Within r2SCAN, zinc-blende GdO is found to have a ΔEf of -2.90 eV/atom. NbVS4 (Pbcm) was studied in r2SCAN+rVV10, where its atomic volume equals 18.7 Å^3/atom.